Computed values

The (001) surface of Al2TiSi (space group #139) was studied in r2SCAN meta-GGA, where its surface formation energy equals 1.61 J/m2.

Within r²SCAN+rVV10, SrCl2F8 (space group #97) is found to have a shear modulus of elasticity of 12 GPa and a tensile modulus of 31 GPa.

LiCaN (space group Pnma) was studied in diffusion Monte Carlo on cohesion (with LDA's fixed nodes, against r²SCAN), where its diffusion Monte Carlo correction to the cohesive energy equals -0.12 eV per atom.

Zr2Ir (space group I4/mcm) was studied in r2SCAN meta-GGA, where its magnetization M equals 0.00 μB per atom.

The (0001) surface of barium metaantimonate (BaSb2O6) (space group #162) was studied in r2SCAN meta-GGA, where its surface formation energy equals 0.84 J/m2.

Within r2SCAN meta-GGA, the (001) surface of TiTaC2 (space group P4/mmm) is found to have a surface formation energy of 1.74 J/m2.

Within r2SCAN meta-GGA, Mo5B6 (space group Cmmm) is found to have a bulk elastic modulus of 324 GPa.

Within HSE06 hybrid DFT, InSbS4 (space group #82) is found to have a calculated VBM–CBM gap of 2.92 eV.

Mg3Se2S (space group #9) was studied in r2SCAN meta-GGA, where its shear modulus of elasticity equals 19 GPa and its tensile modulus equals 50 GPa.

FeTbGe2 (space group #11) was studied in r2SCAN meta-GGA, where its crystallographic density Dx equals 8.18 g/cm3 and its electronic density of states at the Fermi level N(EF) equals 0.48 per eV per atom.

Within r²SCAN+U, V4ZnCu3O14 (space group #1) is found to have a shear modulus of elasticity of 30 GPa and a tensile modulus of 80 GPa.

Cs3OCl (space group #221) was studied in r2SCAN meta-GGA, where its calculated VBM–CBM gap equals 0.81 eV.